B3Sb2P (#36)
functional: RPA@r²SCAN
energy of mixing from BP and BSb in the P63mc structure: 42.97 meV/atom